{"formula": "hexagonal cobalt metal (Co)", "sg": "P6_3/mmc, hexagonal", "case": "[-12-10]-oriented step edge on the (10-10) face, unreconstructed, terrace ending in a close pair of planes, one layer high, from the vicinal (40-41) surface with terraces 15.8 Å wide, second lowest-energy edge termination in PBEsol, whose least coordinated atom is Co with 6 neighbours", "xc": "LDA on rescaled PBEsol geometries", "remark": "such dipoles came out smaller than the few measured ones", "dipole moment per step-edge period μ_step (positive for a work function decrease) [D]": 0.206}